Simulation summary

| compound | symmetry | functional | result |
|---|---|---|---|
| cubic PbCu5Pt2O12 | Pn-3, cubic | r2SCAN | density 8.96 g/cm³; energy above competing phases 43 meV/atom; cohesive energy 4.09 eV/atom; states at Fermi level 0.34 per eV per atom |
| cubic HfRe | Pm-3m, cubic | PBEsol | net moment 0.0 μB per atom |